Simulation summary

compound; space group; case; method; remark; result
Hf3O3N2; Cmcm, orthorhombic; wavelength: 248, thickness: 2000, diameter: 50, bias: 3, gap: HSE06, bands: semilocal, shift: 0.26; a photodiode's simulation (drift-diffusion from r2SCAN and HSE06, with an input set by hand); with an input set by hand; "photodiode f_3dB 3.52 GHz; QE (λ = 248 nm) 84 %; bandwidth-efficiency product 2.97 GHz; J_sat 855.0 A/cm²"
SnSiO4; Cmcm; wavelength: 248, thickness: 2000, diameter: 80, bias: 5, gap: HSE06, bands: semilocal; a photodiode's simulation (drift-diffusion, with HSE06's gap and AMSET on r2SCAN's bands); -; "photodiode f_3dB 2.53 GHz; QE (λ = 248 nm) 88 %; bandwidth-efficiency product 2.22 GHz; J_sat 415.6 A/cm²"
ZnGeSe3; C2221; wavelength: 470, thickness: 500, diameter: 20, bias: 1.2, gap: HSE06, bands: semilocal; a photodiode's simulation (drift-diffusion, with HSE06's gap and AMSET on r2SCAN's bands); -; "photodiode f_3dB 22.17 GHz; QE (λ = 470 nm) 89 %; bandwidth-efficiency product 19.77 GHz; J_sat 4648.7 A/cm²"
RuTeSe; P213; wavelength: 670, thickness: 2500, diameter: 30, bias: 5, gap: HSE06, bands: semilocal; a photodiode's simulation (drift-diffusion, with HSE06's gap and AMSET on r2SCAN's bands); -; "photodiode f_3dB 4.57 GHz; QE (λ = 670 nm) 90 %; bandwidth-efficiency product 4.11 GHz; J_sat 1296.6 A/cm²"